Calculated properties

penetration of atomic boron into the aluminum-terminated (110) surface of Al3Ti (1.4 B/nm², most stable site at depth ≤ 2.15 Å → most stable site at 2.15–5 Å depth) was studied in rev-vdW-DF2 (remark: not checked against measurements), where its overall barrier (without zero-point energy) equals 1.39 eV, its zero-point correction to the barrier equals -0.03 eV and its rate prefactor (300 °C) equals 8.7e+12 s⁻¹.